{"formula": "C8H10N4NiO6S2", "sg": "P-1", "xc": "r2SCAN+rVV10", "elastic modulus c44 [GPa]": 25.1, "elastic modulus c55 [GPa]": 21.4, "elastic modulus c66 [GPa]": 27.0, "elastic modulus c14 [GPa]": 1.5, "elastic modulus c15 [GPa]": -9.5, "elastic modulus c16 [GPa]": -24.6}
{"formula": "Zr₂AuGa₃", "sg": "Cm, no. 8", "xc": "DFT (r2SCAN)", "mean atoms-in-molecules (AIM) basin volume for Zr [Å^3]": 15.6, "mean atoms-in-molecules (AIM) basin volume for Au [Å^3]": 23.5, "mean atoms-in-molecules (AIM) basin volume for Ga [Å^3]": 17.5}